Simulation summary

When Ta4Pd (I4/mmm) is calculated with HSE12s, the calculated VBM–CBM gap is 0.00 eV.
When pyrite-type ZnS₂ is calculated with r2SCAN, the cell volume per atom is 17.6 A^3/atom.
When NiAg2Zn3 (P4/mmm) is calculated with r2SCAN, the ρ is 9.161 g/cm3, the average distance from each atom to its closest neighbor is 2.619 Å, the a-axis lattice constant is 2.876 Å, the cell parameter along the c axis is 10.31 Å and the average Ag-site bond length (13 nearest neighbors) is 2.840 Å.
When SnSiC (P-3m1) (+1.5% uniaxial strain along [1-100]) is calculated with PBEsol (remark: without LO-TO splitting), the maximum zone-center phonon frequency (no LO-TO splitting) is 829 1/cm.
We ran MACE-MPA-0 (machine-learned potential) on Hf₃ScTi₄Sb₄ (I4mm, #107) (remark: without LO-TO splitting) and found that its maximum zone-center phonon frequency (no LO-TO splitting) is 245 1/cm.
We ran PBEsol on SbCrO₃ (R3c, #161) and found that its cell volume per atom is 11.7 A^3/atom.
When Al₅Bi₃Se₃ (Pmm2, #25) is calculated with LDA, the formation energy is -0.32 eV atom⁻¹.
When InAl₃N₃P (Pm, #6) is calculated with PBEsol (remark: without LO-TO splitting), the maximum zone-center phonon frequency (no LO-TO splitting) is 711 1/cm.
When CaLuS₂ (P4/mmm, #123) is calculated with PBEsol, the near-Fermi-level density of states (DOS, window half-width ≈ 0.2 eV) is 0.269 states/eV per atom, the mean magnitude of the group velocity on the Fermi surface is 8.406 10⁵ m/s, the VRH shear modulus G is 56.11 GPa, the isotropic Young's modulus in the Voigt–Reuss–Hill (VRH) scheme is 138.5 GPa, the c11 is 153.3 GPa and the c12 is 84.69 GPa.
We ran PET-OMat-S (machine-learned potential) on ScZrCoZn (P4mm, #99) and found that its cell volume per atom is 17.3 A^3/atom.
When Au2AgCuIn2 (C2) is calculated with AM05 (remark: doubtful: it includes the strain energy of another functional's geometry), the formation energy is -0.07 eV atom⁻¹.
We ran optPBE-vdW on HfCo2Cu (P4/mmm) and found that its incompressibility is 171 GPa.